Calculated properties

compound, symmetry, system, theory, remark, result
amorphous InGaZnO4 (cooled at 3 K/ps), -, "In atom (with a share of the trapped electrons; neighbours O at 2.13, 2.20, 2.23, 2.35 and 2.46 Å; nearest metal Ga at 2.72 Å; 3.21 Å from the defect) at interstitial H (charge -1; as a hydroxyl; nearest metals Ga at 2.6 Å, Ga at 2.6 Å, Zn at 3.1 Å, Zn at 3.1 Å and Zn at 3.2 Å)", r2SCAN, "not checked against measurements; a learned potential made the glass; metals trap two of the electrons, and in HSE06 such forms are almost never as stable as charge +1; includes a lasting rearrangement of the glass; without the cell's charged background, about 0.2 eV higher per unit of positive charge; with the core hole its sign may differ", "initial-state In 1s core-level shift (CLS) from the mean In binding energy in the defect-free film 0.20 eV; initial-state contribution to the In 1s binding energy shift, referenced to the same atom with no defect present 0.48 eV"
reaction Ru(PhEt)(chd)* → Ru(PhEt)* + chd* on Ru(0001) precovered with 5.0 H per nm², -, "1.59 nm² cell, PhEt: ethylbenzene, chd: 1,3-cyclohexadiene", optB88-vdW//rev-vdW-DF2, "the same calculation in rev-vdW-DF2 missed its lab check on clean surfaces' barriers; the search may have missed a lower arrangement of the layer; no saddle, and the path may rise further", "ΔE_max of the proposed path vs. adsorbed reactant 2.99 eV; maximum energy along the proposed reaction path, relative to the gas-phase reactant 1.19 eV"
the gas-phase dissociative electron attachment e⁻ + SnCl2(OH) → SnCl(OH) + Cl⁻, -, -, r2SCAN-D4//ωB97X-D3(BJ), not checked against measurements, thermochemical threshold at 0 K -1.61 eV
zincblende Ge0.5Si0.5, No. 216, Br dopant on a Ge site, r2SCAN, -, "shortest Br–Si bond length, q = 0 2.55 angstrom; bromine displacement from the lattice site in the 0 charge state 0.61 angstrom"
Ta–ligand bond breaking in Ta(N(CH3)2)4* to form Ta(N(CH3)2)3* and N(CH3)2* on the Si-terminated TaSi2(10-12) slab, -, -, rev-vdW-DF2, -, "Ta-N bond length in the transition state (breaking bond) 3.03 angstrom; transition-state imaginary-mode wavenumber with immobile slab atoms, sign dropped 182 cm^-1; Bader charge on the adsorbate in the transition state (net) -0.54 e; ZPE correction to the forward barrier -0.02 eV"
clean TiN(100), -, "reaction RuO4 → RuO3* + O* at a full inhibitor layer of butylamine (bound by BuNH2 → C4H10N* + ½ H2; 5.6 per nm²), A = 1.78 nm² per cell", r2SCAN+rVV10, "not checked against measurements; an unconfirmed saddle; other bonds change too; the inhibitors move aside, over an unknown barrier", "transition-state energy relative to the separated reactants -5.75 eV; change in transition-state energy on inhibition, inhibited minus uninhibited, most favourable site on each surface 1.24 eV"
amorphous Al2O3 with 7.2 OH per nm², -, "C atom (bonded to 3 H and S) of intact adsorbed MeSO3H, coverage 0.90 per nm²", r2SCAN ΔSCF on r2SCAN+rVV10 geometries, "its lab check passed, but had no case like this; one small patch, and a learned potential made the glass; the surface is metastable, as it has a lower form; at best metastable, as a reacted form is lower", C 1s XPS binding energy referred to the vacuum level of the surface before adsorption and calibrated to a single measured peak 291.15 eV
gaseous Mo(CO)(N2), -, name: carbonyl(dinitrogen)molybdenum, CCSD(T)//ωB97X-D3(BJ), not checked against measurements; a ground state's spin is unsure, ionization energy (adiabatic) 6.14 eV; adiabatic electron affinity (EA_a) 1.08 eV; vertical detachment energy (VDE) of the anion 1.20 eV
polar orthorhombic Hf0.5Zr0.5O2 (space group 29) with cation-site Ga at 6.25% and compensating O vacancies on 1.56% of the O sublattice, -, "uniform switching with polar-spacer interchange, (001) film, ε_biax = -1%, one quasirandom Hf15Zr15Ga2O63 cell", r2SCAN+rVV10, -, volume per cation at the transition state 32.90 Å^3; calculated VBM–CBM gap (at the transition state) 4.09 eV
a-HfO2 (6.7 OH/nm²), -, "reaction O-H* + Hf(NMe2)4 → O-Hf(NMe2)3* + HNMe2 (Hf(NMe2)4 = tetrakis(dimethylamido)hafnium) at a full inhibitor layer of 3-hexyne (bound by hexyne + H* → C6H11*; 2.5 per nm²), A = 1.19 nm² per cell", ωB97M-V//r2SCAN+rVV10, "not checked against measurements; a surface atom is drawn up, over an unknown barrier; one patch of a glass that a learned potential made", "energy change of reaction from isolated reactants to adsorbed products -0.43 eV; overall reaction energy, separated reactants to separated products 0.15 eV"
beta-ZrF4 (100), -, "reaction ZrCl3* + F* → Zr vacancy + ZrFCl3(g) at a top Zr atom (originally bonded to 6 F), surface area of 1.54 nm² per cell", ωB97M-V//r2SCAN+rVV10, not checked against measurements; a state may be metastable, E_des(etch product) 2.97 eV
reaction CFClBr(g) + e⁻ → CFBr⁺(g) + Cl⁻(g) + e⁻, -, -, B2GP-PLYP-D3(BJ)//ωB97X-D3(BJ), not checked against measurements, thermochemical threshold at 0 K 8.81 eV
Rh, Fm-3m, "under a constant hydrostatic pressure of 4 GPa, in shear on (111) along [11-2], other stresses relaxed, stress and strain counted from the hydrostatic state", r2SCAN, -, Cauchy shear stress τ under 17.5% shear deformation 12.7 GPa
Mo in place of one Ni atom 0.2 Å below the Al/Ni-terminated NiAl(110) surface, -, -, BEEF-vdW on rescaled rev-vdW-DF2 geometries, the same calculation in rev-vdW-DF2 missed its lab check on pure metals, "formation energy of substitutional Mo on the Ni site, referenced to solid Mo and ferromagnetic solid Ni 1.76 eV; seg. energy (ref. like site at depth 4.2 Å, negative favors this site) 0.10 eV"
bare W(110), -, "inhibitor layer of butyl(dimethylamino)dimethylsilane (bound by SiMe2(nBu)(NMe2) → SiC8H20N* + ½ H2), 1.48 nm² cell", optB88-vdW//r2SCAN+rVV10, r2SCAN+rVV10 missed its lab check on layers' densities and losses, "saturation coverage, until sites run out or further molecules gain over 1.5 eV less than the first 2.7 molecules per nm²"
clean RuAl(110), -, "C atom (in CH3Si; bonded to 3 H and Si) of reacted SiMeCl3 (split into CH3Si (on Al and Ru) and 3 × Cl (on Al and Ru)), at a coverage of 1.00/nm²", RPBE ΔSCF on r2SCAN+rVV10 geometries, "its lab check passed, but had no case like this; other products may be lower", binding energy E_b of the carbon 1s level with respect to the Fermi energy after calibration to one experimental line 284.34 eV
Mo, No. 229, "free-standing (100) slab, 1.1 nm thick,, thickness of 7 atomic planes", r2SCAN, "magnetic here, unlike the bulk, perhaps spuriously; functionals differ widely on its moments", density of states at the Fermi level 0.771 states/(eV atom)
V_N near the SiO2/Si3N4 interface, -, "6.2 Å from interface 2 on the amorphous Si3N4 side, bonded to 3 Si atoms, E_F at the valence-band top of amorphous Si3N4, relative to molecular N2", HSE06, one site in one model; not checked against measurements, formation energy of the defect with charge q = +2 1.66 eV; formation energy of the defect with charge q = 0 3.96 eV; formation energy of the defect with charge q = -1 6.70 eV; formation energy of the defect with charge q = -2 9.98 eV; formation energy of the defect with charge q = -3 13.21 eV
single Pd atom on freestanding 1T-PtSe2 monolayer with two Se vacancies at nearest sites on opposite faces, -, -, RPBE on r2SCAN+rVV10 geometries, not checked against measurements; leaving the opening costs more, energy barrier for passing through the monolayer from the landing site 2.01 eV
alpha-quartz SiO2, -, "complex formed by a F dopant on an O site and a F dopant on an O site, charge +1, spin 1/2, about C1 symmetry, nucleus: Si with 2 O at 1.58 Å and 2 F at 1.59 to 1.86 Å, 2.84 Å from the atom with the most spin", DD-PBE0 on HSE06 geometries, this charge is never the stable one, site spin magnetisation (Voronoi-cell integration) 0.209 electrons
the aqueous cleavage of the Si-Si bond of Si(SiH3)F2-SiH3 (a cluster model of silicon) by HF with HCl, -, "3 further explicit waters, etchant at 1 mol/L, its parts already together, associative path", r2SCAN-D4/SMD//B3LYP-D4, this method missed its lab check; the change with temperature is unreliable, log10(k_Eyring/s⁻¹) per bond at 80 °C with 1 mol/L pre-associated etchant -4.0
amorphous Ta2O5 with 4.7 OH per nm², -, "bis(tert-butylimido)bis(dimethylamido)molybdenum adsorbed, 1.27 nm² cell", r2SCAN+rVV10, "a lower, reacted state exists; crowded by its periodic images; one patch of a glass that a learned potential made; the slab has a lower form", minimum interatomic distance between N of the adsorbed molecule and Ta of the substrate surface 2.17 angstrom; minimum interatomic distance between Mo of the adsorbed molecule and O of the substrate surface 2.21 angstrom; max. Δd/d_0 of the molecule's Mo-N bonds on adsorption 15 %; q_Bader of the adsorbed molecule 0.18 e
"P21/c-phase Hf0.5Zr0.5O2 with 3.12% of cation sites Al, 3.12% of cation sites Sc and 1.56% of O sites vacant to compensate charge", -, "σ = 0, single SQS configuration, Hf15Zr15AlScO63", r2SCAN+rVV10, not checked against measurements, shortest axis of the pseudocubic unit cell 5.113 angstrom; length of the middle pseudocubic axis 5.188 angstrom; length of the longest pseudocubic cell edge 5.262 angstrom
rutile-structured TiO2 with Ti-site co-substitution of 1 Y and 1 V per 8-f.u. supercell, -, "most stable configuration found, cell and ions fully relaxed, Cm symmetry, ideal rutile axes (a ≤ b)", PBEsol, "not checked against measurements; functionals give different forms of the rutile cell; the cell is polar, so this may be a frozen ferroelectric's response; undoped rutile TiO2 comes out much too soft; includes local shifts around the defects", ionic polarization calculated from formal charges 10.9 μC cm⁻²